{"formula": "RuCoNiCu", "sg": "I-4m2", "case": "(100)-oriented surface, 5.3 Å slab", "xc": "DFT-PBE", "remark": "doubtful: it includes the strain energy of another functional's geometry", "surface energy [J/m²]": 2.3}